First-principles data

CoNi2Si6 (P-3m1), (10-10) surface, 13.0 Å film
functional: PBEsol
workfunction: 4.83 eV